Calculated properties

- rhombohedral FeBi$_{2}$LaO$_{6}$ [R3]: PBE0 computed band gap 3.9 eV
- tetragonal AlRu$_{2}$Mn [I4/mmm]: LDA (remark: doubtful: it includes the strain energy of another functional's geometry) formation enthalpy -0.3 eV/atom
- SnGe3Se4 [Pm], -0.75% uniaxial strain along [010]: rev-vdW-DF2 computed band gap 0.6 eV
- tetragonal MoGe$_{2}$, sheared by +2.4% between the [100] and [001] axes: r2SCAN nearest-neighbor distance averaged over all atoms 2.660 Å, shortest bond length from Mo to its first coordination sphere 2.677 Å, maximum distance from Mo to its first-shell neighbors 2.772 Å